PBE+D3(BJ) predicts that NbYSe2Te2 (No. 187) has a volume of 25.4 Å³ per atom.